Computed values

formula	case	method	remark	C_Q(¹⁷O) [MHz]	η (EFG)
low-density amorphous InGaZnO4 (4.75 g/cm³)	O atom (bonded to 2 In and 1 Ga; to 1 In, 1 Ga and 1 Zn without the defect; 3.41 Å from the defect) at an O vacancy holding one H (charge -1; as H on metal; the missing O was bonded to 1 In, 1 Ga and 1 Zn; nearest metals Zn at 1.6 Å, Ga at 2.0 Å, In at 2.5 Å, Ga at 3.2 Å and Zn at 3.7 Å)	DFT (r2SCAN)	such values missed their lab check; a learned potential made the glass; metals trap two of the electrons, and in HSE06 such forms are almost never as stable as charge +1	5.10	0.76